Calculated properties

We ran HSE06 on the (110) surface of Ir3CuAl4 in P4/mmm (6.3 Å film) and found that its electron work function is 4.96 eV.
We ran HSE03 on the VFeGa(110) surface in I4mm, #107 (slab thickness = 18.1 Å) and found that its electron work function is 4.61 eV.
When the Ra2Si(311) surface in Fm-3m, #225 (slab thickness = 9.7 Å) is calculated with r²SCAN, the electron work function is 1.96 eV.
We ran LDA on the (010) surface of HfNiGe in Pnma (9.6 Å film) and found that its electron work function is 4.62 eV.
When the (110) surface of Sc3ZnN in Cmcm (12.5 Å film) is calculated with r²SCAN, the electron work function is 3.00 eV.
We ran HSE06 on the Y2RhNiAl(100) surface in Imm2, #44 (slab thickness = 4.1 Å) and found that its electron work function is 3.24 eV.
We ran PBEsol on the LaTaGe(100) surface in P4/nmm, #129 (slab thickness = 4.0 Å) and found that its electron work function is 3.15 eV.
We ran PBEsol on a (11-20) surface slab of Sc4InAl (approximately 7 Å thick, with Ge on the outermost Al sites) and found that its electron work function is 3.71 eV.
We ran r²SCAN on the (110) surface of FeCo5Ga4 in P4/mmm (6.0 Å film) (remark: doubtful) and found that its electron work function is 4.76 eV.
When the (010) surface of Hf2MoPtSi2 in Pmc21 (15.4 Å film) is calculated with HSE06, the electron work function is 4.36 eV.
We ran HSE06 on the IrRhIn2(110) surface in Fm-3m, #225 (slab thickness = 6.8 Å) and found that its electron work function is 4.69 eV.
We ran r²SCAN on a (110) film of VWFe2 (about 8 Å thick, with Mn for the outermost Fe) (remark: doubtful) and found that its electron work function is 4.90 eV.
When a (100) film of YPd2Si2 (about 8 Å thick, with Ni for the outermost Pd) is calculated with optB86b-vdW, the electron work function is 4.29 eV.
When the (110) surface of Y4CoPd in C2/c (12.7 Å film) is calculated with r²SCAN+rVV10, the electron work function is 3.32 eV.
When the Mg2IrZn2(001) surface in C2/c, #15 (slab thickness = 9.9 Å) is calculated with PBEsol, the electron work function is 3.97 eV.
When the BaSrIrGa(11-20) surface in R3m, #160 (slab thickness = 8.7 Å) is calculated with LDA, the electron work function is 2.97 eV.